| crystal | space group | functional | average volume per atom [Å^3/atom] |
|---|---|---|---|
| monoclinic CaIn3Bi2 | C2/c, monoclinic | DFT-PBEsol | 28.1 |
| Sn4SeS3Te4 | Cm | rVV10 | 30.8 |